DFT results

LAK predicts that SiSTe (No. 14) has a strong optical absorption onset E_onset at 10 μm⁻¹ of 2.816 eV, a reflectivity at 589 nm of 21.68 %, an index of refraction n for 589 nm light of 2.743, an extinction coefficient k at 589 nm of 0.000, an index of refraction n for 193 nm light of 2.231 and an extinction coefficient k at 193 nm of 1.665.